an In dangling bond (backed by two As and two O) with Si in place of the In near the interface of Al2O3 on In-terminated InAs(001) (d = 1.0 Å into InAs, measured from interface 1 (Al<sub>2</sub>O<sub>3</sub> on the upper, cation-terminated (001) face of InAs)) was studied in TASK (remark: one site in one model; one charge is only metastable; the same calculation in HSE06 missed its lab check), where its (+2/+1) charge transition level above the VBM of InAs equals 1.16 eV.

In replacing As near the interface of HfO<sub>2</sub> on In-terminated InAs(001) (site 8.2 Å inside InAs from interface 1, where the upper (001) face of InAs, terminated by cations, meets HfO<sub>2</sub>, with 4 In nearest neighbours) was studied in HSE (remark: one site in one model; one charge is only metastable; this method missed its lab check), where its (0/-1) charge transition level above the VBM of InAs equals 0.58 eV, its E<sub>CBM</sub>(InAs) − ε(0/-1) equals -0.34 eV, its (0/-1) charge transition level above the a-HfO<sub>2</sub> VBM equals 3.14 eV, its energy from the 0/-1 transition level up to the amorphous HfO<sub>2</sub> CBM equals 2.41 eV, its (-1/-2) charge transition level above the VBM of InAs equals 0.88 eV and its E<sub>CBM</sub>(InAs) − ε(-1/-2) equals -0.63 eV.